{"compound": "V2Ti3N4", "space_group": "C2/m", "method": "PET-MAD-S 1.6 (machine-learned potential)", "shear modulus (Hill average) [GPa]": 143.8, "Young's modulus (Hill average) [GPa]": 362.0, "Poisson's ratio (Hill average)": 0.259, "longitudinal speed of sound in a polycrystal [km/s]": 8.851, "transverse speed of sound in a polycrystal [km/s]": 5.051, "elastic Debye temperature [K]": 779.1}
{"compound": "Ti5Co6Ta", "space_group": "Cmmm", "system": "at 10 GPa", "method": "LDA", "theoretical band gap [eV]": 0.00}